Computed values

wurtzite GaN with Zn on 25% of the cation sites and Sn on 25% of the cation sites, stress-free, one quasi-random Ga24Zn12Sn12N48 cell by r²SCAN (remark: not checked against measurements; the gap is narrow, which makes responses unsure) → thickness coupling coefficient kt² 2.3 %
wurtzite GaN co-doped with Ca (12.5% of cation sites) and Ge (12.5% of cation sites), zero external stress, random alloy modelled by one Ga36Ca6Ge6N48 SQS by r2SCAN+rVV10 (remark: not checked against measurements) → thickness coupling coefficient kt² 2.4 %
wurtzite GaN co-doped with Li (8.33% of cation sites) and Zr (16.7% of cation sites), zero external stress, random alloy modelled by one Ga36Zr8Li4N48 SQS by r²SCAN (remark: not checked against measurements) → thickness coupling coefficient kt² 8.4 %
wurtzite AlN co-doped with 25% Mg and 25% Hf on the cation sublattice, with the dopants filling adjacent basal planes one after another, Al24Mg12Hf12N48 supercell, zero stress by HSE (remark: the same calculation in r2SCAN+rVV10 missed its lab check) → thickness coupling coefficient kt² 9.5 %
wurtzite ZnO with Cd on 8.33% of the cation sites, (0001) film at +1% biaxial strain, one quasi-random Zn44Cd4O48 cell by r2SCAN+rVV10 (remark: not checked against measurements) → thickness coupling coefficient kt² 12.0 %
wurtzite ZnO with Zr on 4.17% of the cation sites and compensating vacancies on 4.17% of the cation sites, stress-free, one quasi-random Zn44Zr2O48 cell by HSE (remark: not checked against measurements) → thickness coupling coefficient kt² 4.4 %
wurtzite GaN co-doped with Sr (25% of cation sites) and Ti (25% of cation sites), zero external stress, random alloy modelled by one Ga24Sr12Ti12N48 SQS by r2SCAN+rVV10 (remark: not checked against measurements) → thickness coupling coefficient kt² 4.8 %
cadmium-doped wurtzite ZnS (33.3% of cation sites), zero external stress, random alloy modelled by one Zn32Cd16S48 SQS by LDA (remark: not checked against measurements) → thickness coupling coefficient kt² 0.8 %